| Formula | Symmetry | experimental value | Theory | Result |
|---|---|---|---|---|
| YSb3Te6 | P21/m, No. 11 | - | Boltzmann equation in r2SCAN+rVV10 | r2SCAN BTE coherent share of κ_lat at 300 K 18.44 %; lattice thermal conductivity anisotropy ratio κ_max/κ_min at 300 K (BTE, r2SCAN) 3.25; lattice thermal conductivity along the least conductive direction at 300 K (BTE, r2SCAN) 0.45 W m⁻¹ K⁻¹; average frequency-normalised phonon linewidth at 300 K (Boltzmann transport, r2SCAN) 2.89 %; direction-averaged lattice contribution to the thermal conductivity at 300 K from Boltzmann transport theory at the r2SCAN level 0.85 W m⁻¹ K⁻¹ |
| icosahedral boron arsenide (B6As) | - | thermal conductivity = 1.2 W/(cm K) (rhombohedral) | Boltzmann equation in r2SCAN | r2SCAN BTE coherent share of κ_lat at 300 K 0.00 %; lattice thermal conductivity anisotropy ratio κ_max/κ_min at 300 K (BTE, r2SCAN) 1.21; lattice thermal conductivity along the least conductive direction at 300 K (BTE, r2SCAN) 121.77 W m⁻¹ K⁻¹; average frequency-normalised phonon linewidth at 300 K (Boltzmann transport, r2SCAN) 0.20 %; r2SCAN direction-averaged lattice thermal conductivity κL at 300 K 139.19 W m⁻¹ K⁻¹ |
| SrP | P-62m, No. 189 | - | Boltzmann equation in r2SCAN | r2SCAN BTE coherent share of κ_lat at 300 K 3.38 %; lattice thermal conductivity anisotropy ratio κ_max/κ_min at 300 K (BTE, r2SCAN) 1.09; lattice thermal conductivity along the least conductive direction at 300 K (BTE, r2SCAN) 5.10 W m⁻¹ K⁻¹; average frequency-normalised phonon linewidth at 300 K (Boltzmann transport, r2SCAN) 1.49 %; direction-averaged lattice contribution to the thermal conductivity at 300 K from Boltzmann transport theory at the r2SCAN level 5.25 W m⁻¹ K⁻¹ |
| chalcopyrite AgAlS2 | I-42d | - | Boltzmann equation in r2SCAN+rVV10 | r2SCAN BTE coherent share of κ_lat at 300 K 16.24 %; lattice thermal conductivity anisotropy ratio κ_max/κ_min at 300 K (BTE, r2SCAN) 1.11; lattice thermal conductivity along the least conductive direction at 300 K (BTE, r2SCAN) 0.98 W m⁻¹ K⁻¹; average frequency-normalised phonon linewidth at 300 K (Boltzmann transport, r2SCAN) 4.19 %; direction-averaged lattice contribution to the thermal conductivity at 300 K from Boltzmann transport theory at the r2SCAN level 1.05 W m⁻¹ K⁻¹; mean phonon thermal conductivity κph at 300 K and 20 nm grain size calculated using r2SCAN with van der Waals corrections 0.776 W m⁻¹ K⁻¹ |
| Cu6TaNbTe8 | P-4m2, No. 115 | - | Boltzmann equation in r2SCAN+rVV10 | r2SCAN BTE coherent share of κ_lat at 300 K 1.10 %; κL,max/κL,min (r2SCAN+vdW, 300 K) 1.01; κ_lat along the lowest-conductivity axis (T = 300 K, r2SCAN+rVV10) 4.97 W m⁻¹ K⁻¹; mean fractional phonon linewidth ⟨Γ/ω⟩ at T = 300 K from vdW-corrected r²SCAN 1.1 %; direction-averaged lattice contribution to the thermal conductivity at 300 K from Boltzmann transport theory at the r2SCAN level 4.99 W m⁻¹ K⁻¹ |
| Ga4As3P | P-43m, No. 215 | - | Boltzmann equation in r2SCAN+rVV10 | r2SCAN BTE coherent share of κ_lat at 300 K 1.00 %; lattice thermal conductivity anisotropy ratio κ_max/κ_min at 300 K (BTE, r2SCAN) 1.00; lattice thermal conductivity along the least conductive direction at 300 K (BTE, r2SCAN) 39.45 W m⁻¹ K⁻¹; average frequency-normalised phonon linewidth at 300 K (Boltzmann transport, r2SCAN) 0.60 %; direction-averaged lattice thermal conductivity κL at 300 K from dispersion-corrected r2SCAN 39.45 W m⁻¹ K⁻¹ |
| Zn2PI | I-42d | - | Boltzmann equation in r2SCAN | r2SCAN BTE coherent share of κ_lat at 300 K 17.77 %; lattice thermal conductivity anisotropy ratio κ_max/κ_min at 300 K (BTE, r2SCAN) 1.08; lattice thermal conductivity along the least conductive direction at 300 K (BTE, r2SCAN) 1.03 W m⁻¹ K⁻¹; average frequency-normalised phonon linewidth at 300 K (Boltzmann transport, r2SCAN) 4.28 %; r2SCAN direction-averaged lattice thermal conductivity κL at 300 K 1.1 W m⁻¹ K⁻¹ |
| SrFe2OS2 | Pmmn, No. 59 | - | Boltzmann equation in r2SCAN | r2SCAN BTE coherent share of κ_lat at 300 K 3.23 %; average frequency-normalised phonon linewidth at 300 K (Boltzmann transport, r2SCAN) 1.95 % |
| AgMgInTe3 | Cm, No. 8 | - | Boltzmann equation in r2SCAN+rVV10 | r2SCAN BTE coherent share of κ_lat at 300 K 3.40 %; lattice thermal conductivity anisotropy ratio κ_max/κ_min at 300 K (BTE, r2SCAN) 1.21; lattice thermal conductivity along the least conductive direction at 300 K (BTE, r2SCAN) 1.55 W m⁻¹ K⁻¹; average frequency-normalised phonon linewidth at 300 K (Boltzmann transport, r2SCAN) 3.09 %; direction-averaged lattice contribution to the thermal conductivity at 300 K from Boltzmann transport theory at the r2SCAN level 1.68 W m⁻¹ K⁻¹; mean phonon thermal conductivity κph at 300 K and 20 nm grain size calculated using r2SCAN with van der Waals corrections 0.682 W m⁻¹ K⁻¹ |
| Si2BP | I-42d, No. 122 | - | Boltzmann equation in r2SCAN | r2SCAN BTE coherent share of κ_lat at 300 K 0.00 %; lattice thermal conductivity anisotropy ratio κ_max/κ_min at 300 K (BTE, r2SCAN) 1.02; lattice thermal conductivity along the least conductive direction at 300 K (BTE, r2SCAN) 161.65 W m⁻¹ K⁻¹; average frequency-normalised phonon linewidth at 300 K (Boltzmann transport, r2SCAN) 0.20 %; r2SCAN direction-averaged lattice thermal conductivity κL at 300 K 162.63 W m⁻¹ K⁻¹ |
| SbS2 | P21, No. 4 | - | Boltzmann equation in r2SCAN+rVV10 | r2SCAN BTE coherent share of κ_lat at 300 K 11.00 %; lattice thermal conductivity anisotropy ratio κ_max/κ_min at 300 K (BTE, r2SCAN) 1.88; lattice thermal conductivity along the least conductive direction at 300 K (BTE, r2SCAN) 0.99 W m⁻¹ K⁻¹; average frequency-normalised phonon linewidth at 300 K (Boltzmann transport, r2SCAN) 2.80 %; direction-averaged lattice contribution to the thermal conductivity at 300 K from Boltzmann transport theory at the r2SCAN level 1.33 W m⁻¹ K⁻¹ |
| MgZn2O3 | Cmc21, No. 36 | - | Boltzmann equation in r2SCAN | r2SCAN BTE coherent share of κ_lat at 300 K 0.79 %; lattice thermal conductivity anisotropy ratio κ_max/κ_min at 300 K (BTE, r2SCAN) 1.25; lattice thermal conductivity along the least conductive direction at 300 K (BTE, r2SCAN) 23.73 W m⁻¹ K⁻¹; average frequency-normalised phonon linewidth at 300 K (Boltzmann transport, r2SCAN) 0.94 %; r2SCAN direction-averaged lattice thermal conductivity κL at 300 K 26.0 W m⁻¹ K⁻¹ |
| Hf3PtC | Cmcm | - | Boltzmann equation in r2SCAN | r2SCAN BTE coherent share of κ_lat at 300 K 1.43 %; average frequency-normalised phonon linewidth at 300 K (Boltzmann transport, r2SCAN) 0.55 % |
| CaGeF6 | R-3, No. 148 | - | Boltzmann equation in r2SCAN | r2SCAN BTE coherent share of κ_lat at 300 K 21.63 %; lattice thermal conductivity anisotropy ratio κ_max/κ_min at 300 K (BTE, r2SCAN) 1.28; lattice thermal conductivity along the least conductive direction at 300 K (BTE, r2SCAN) 1.58 W m⁻¹ K⁻¹; average frequency-normalised phonon linewidth at 300 K (Boltzmann transport, r2SCAN) 6.22 %; r2SCAN direction-averaged lattice thermal conductivity κL at 300 K 1.72 W m⁻¹ K⁻¹ |
| Cd3ZnS4 | I-42m | - | Boltzmann equation in r2SCAN+rVV10 | r2SCAN BTE coherent share of κ_lat at 300 K 1.09 %; lattice thermal conductivity anisotropy ratio κ_max/κ_min at 300 K (BTE, r2SCAN) 1.07; lattice thermal conductivity along the least conductive direction at 300 K (BTE, r2SCAN) 7.72 W m⁻¹ K⁻¹; average frequency-normalised phonon linewidth at 300 K (Boltzmann transport, r2SCAN) 0.91 %; direction-averaged lattice thermal conductivity κL at 300 K from dispersion-corrected r2SCAN 8.1 W m⁻¹ K⁻¹ |
| trirutile ZnTa2O6 | - | - | Boltzmann equation in r2SCAN | r2SCAN BTE coherent share of κ_lat at 300 K 15.06 %; lattice thermal conductivity anisotropy ratio κ_max/κ_min at 300 K (BTE, r2SCAN) 1.14; lattice thermal conductivity along the least conductive direction at 300 K (BTE, r2SCAN) 4.15 W m⁻¹ K⁻¹; average frequency-normalised phonon linewidth at 300 K (Boltzmann transport, r2SCAN) 4.19 %; r2SCAN direction-averaged lattice thermal conductivity κL at 300 K 4.53 W m⁻¹ K⁻¹ |
| Mg5Se4S | Immm, No. 71 | - | Boltzmann equation in r2SCAN | r2SCAN BTE coherent share of κ_lat at 300 K 6.35 %; lattice thermal conductivity anisotropy ratio κ_max/κ_min at 300 K (BTE, r2SCAN) 1.23; lattice thermal conductivity along the least conductive direction at 300 K (BTE, r2SCAN) 5.13 W m⁻¹ K⁻¹; average frequency-normalised phonon linewidth at 300 K (Boltzmann transport, r2SCAN) 3.23 %; r2SCAN direction-averaged lattice thermal conductivity κL at 300 K 5.69 W m⁻¹ K⁻¹ |
| Ba4TiSn3Si12O36 | P312, No. 149 | - | Boltzmann equation in r2SCAN | r2SCAN BTE coherent share of κ_lat at 300 K 23.00 %; r2SCAN average phonon linewidth-to-frequency ratio at 300 K 1.7 % |
| SnGe3O8 | P3221, No. 154 | - | Boltzmann equation in r2SCAN | r2SCAN BTE coherent share of κ_lat at 300 K 17.00 %; lattice thermal conductivity anisotropy ratio κ_max/κ_min at 300 K (BTE, r2SCAN) 2.21; lattice thermal conductivity along the least conductive direction at 300 K (BTE, r2SCAN) 1.88 W m⁻¹ K⁻¹; r2SCAN average phonon linewidth-to-frequency ratio at 300 K 2.0 %; r2SCAN direction-averaged lattice thermal conductivity κL at 300 K 2.64 W m⁻¹ K⁻¹ |
| CdGaSbTe | R3m, No. 160 | - | Boltzmann equation in r2SCAN | r2SCAN BTE coherent share of κ_lat at 300 K 0.52 %; lattice thermal conductivity anisotropy ratio κ_max/κ_min at 300 K (BTE, r2SCAN) 1.28; lattice thermal conductivity along the least conductive direction at 300 K (BTE, r2SCAN) 6.16 W m⁻¹ K⁻¹; average frequency-normalised phonon linewidth at 300 K (Boltzmann transport, r2SCAN) 1.11 %; r2SCAN direction-averaged lattice thermal conductivity κL at 300 K 7.32 W m⁻¹ K⁻¹ |
| SiN2 | Pa-3 | - | Boltzmann equation in r2SCAN | r2SCAN BTE coherent share of κ_lat at 300 K 0.37 %; lattice thermal conductivity anisotropy ratio κ_max/κ_min at 300 K (BTE, r2SCAN) 1.00; lattice thermal conductivity along the least conductive direction at 300 K (BTE, r2SCAN) 216.65 W m⁻¹ K⁻¹; average frequency-normalised phonon linewidth at 300 K (Boltzmann transport, r2SCAN) 0.14 %; r2SCAN direction-averaged lattice thermal conductivity κL at 300 K 216.7 W m⁻¹ K⁻¹ |
| HgCrTeO6 | C2/c, No. 15 | - | Boltzmann equation in r2SCAN | r2SCAN BTE coherent share of κ_lat at 300 K 10.11 %; average frequency-normalised phonon linewidth at 300 K (Boltzmann transport, r2SCAN) 3.32 % |
| Ca3(BO3)2 | R-3c | - | Boltzmann equation in r2SCAN | r2SCAN BTE coherent share of κ_lat at 300 K 38.00 %; lattice thermal conductivity anisotropy ratio κ_max/κ_min at 300 K (BTE, r2SCAN) 1.07; lattice thermal conductivity along the least conductive direction at 300 K (BTE, r2SCAN) 1.98 W m⁻¹ K⁻¹; average frequency-normalised phonon linewidth at 300 K (Boltzmann transport, r2SCAN) 4.00 %; r2SCAN direction-averaged lattice thermal conductivity κL at 300 K 2.07 W m⁻¹ K⁻¹ |
| Zr3SnO8 | P-43m, No. 215 | - | Boltzmann equation in r2SCAN | r2SCAN BTE coherent share of κ_lat at 300 K 16.58 %; lattice thermal conductivity anisotropy ratio κ_max/κ_min at 300 K (BTE, r2SCAN) 1.00; lattice thermal conductivity along the least conductive direction at 300 K (BTE, r2SCAN) 4.03 W m⁻¹ K⁻¹; average frequency-normalised phonon linewidth at 300 K (Boltzmann transport, r2SCAN) 3.53 %; direction-averaged lattice contribution to the thermal conductivity at 300 K from Boltzmann transport theory at the r2SCAN level 4.03 W m⁻¹ K⁻¹; average lattice thermal conductivity at 300 K for a grain size of 20 nm (r2SCAN) 2.99 W m⁻¹ K⁻¹ |